Simulation summary

1. AgCaSr (space group Cmcm, orthorhombic): optPBE-vdW density of states within about 0.4 eV of the Fermi level 0.913 states/eV per atom
2. NbS4W (space group R-3m, rhombohedral), 2 + 2 superlattice: GFN1-xTB (tight binding) density of states within about 0.4 eV of the Fermi level 0.674 states/eV per atom
3. MoNi3 (space group Pm-3m, cubic): PBEsol density of states within about 0.4 eV of the Fermi level 1.416 states/eV per atom, spin polarisation near the Fermi level 24.73 %, shear modulus (Hill average) 83.35 GPa, Young's modulus (Hill average) 224.7 GPa, elastic constant C11 322.4 GPa, elastic constant C12 208.1 GPa
4. CIn2NSc6 (space group P4/mmm, tetragonal), 2 + 2 superlattice: r²SCAN density of states within about 0.4 eV of the Fermi level 0.352 states/eV per atom
5. Ga2Y (space group Fd-3m, cubic): BEEF-vdW density of states within about 0.4 eV of the Fermi level 0.464 states/eV per atom
6. Zr3Ti3Sn2 (space group P-3m1), 2 + 2 superlattice: r²SCAN density of states within about 0.4 eV of the Fermi level 1.028 states/eV per atom
7. Ba2NbO6Zr (space group P4/mmm, tetragonal), 1 + 1 superlattice: r²SCAN density of states within about 0.4 eV of the Fermi level 0.246 states/eV per atom
8. AlOs4 (space group I4/m, tetragonal): r²SCAN+rVV10 density of states within about 0.4 eV of the Fermi level 0.912 states/eV per atom
9. ordered GdNiSn0.5Ge0.5 (space group P-6m2, hexagonal), 1 + 1 superlattice: SCAN+rVV10 density of states within about 0.4 eV of the Fermi level 0.637 states/eV per atom, spin polarisation near the Fermi level 2.38 %, largest spin moment on one atom 6.913 μB
10. ordered TiSe0.5S0.5 (space group P-6m2, hexagonal), 1 + 1 superlattice: HSE12s density of states within about 0.4 eV of the Fermi level 0.166 states/eV per atom
11. Se4SnTi (space group C2/m, monoclinic): LDA density of states within about 0.4 eV of the Fermi level 0.396 states/eV per atom
12. TaNbSe2S2 (space group Pm), 2 + 2 superlattice: r²SCAN+D3(BJ) density of states within about 0.4 eV of the Fermi level 0.482 states/eV per atom
13. C2MnMo3Sn2 (space group P3m1, trigonal): r²SCAN density of states within about 0.4 eV of the Fermi level 0.623 states/eV per atom, spin polarisation near the Fermi level -15.78 %, largest spin moment on one atom 1.980 μB
14. Cu4Ga2MnZn (space group P4/mmm, tetragonal): r²SCAN density of states within about 0.4 eV of the Fermi level 0.304 states/eV per atom, spin polarisation near the Fermi level -14.14 %, largest spin moment on one atom 3.691 μB
15. Al2CdY3 (space group P4/mmm, tetragonal): WC density of states within about 0.4 eV of the Fermi level 0.585 states/eV per atom
16. Hf2Ru (space group P4/mmm, tetragonal): vdW-DF-cx density of states within about 0.4 eV of the Fermi level 0.744 states/eV per atom
17. AuIn2SbSn2 (space group P2/m, monoclinic), 1 + 1 superlattice: HSE06 density of states within about 0.4 eV of the Fermi level 0.354 states/eV per atom
18. Co2Ge2Zr (space group I4/mmm, tetragonal): WC density of states within about 0.4 eV of the Fermi level 0.739 states/eV per atom
19. PtNi4 (space group I4/m): TPSS density of states within about 0.4 eV of the Fermi level 1.391 states/eV per atom, spin polarisation near the Fermi level -61.66 %, largest spin moment on one atom 0.689 μB
20. HfNi2Si2 (space group I4/mmm, tetragonal): WC density of states within about 0.4 eV of the Fermi level 0.552 states/eV per atom
21. ordered Zn0.5Cd0.5S (space group P4/nmm, tetragonal), 2 + 2 superlattice: LDA density of states within about 0.4 eV of the Fermi level 0.317 states/eV per atom
22. AsHfMn2P (space group P4/mmm, tetragonal), 1 + 1 superlattice: PBEsol density of states within about 0.4 eV of the Fermi level 0.844 states/eV per atom
23. inverse perovskite CInSc3: vdW-DF-cx density of states within about 0.4 eV of the Fermi level 0.322 states/eV per atom
24. AlGaGd (space group P6/mmm, hexagonal), 1 + 1 superlattice: PBEsol density of states within about 0.4 eV of the Fermi level 0.579 states/eV per atom, spin polarisation near the Fermi level -33.47 %, largest spin moment on one atom 6.837 μB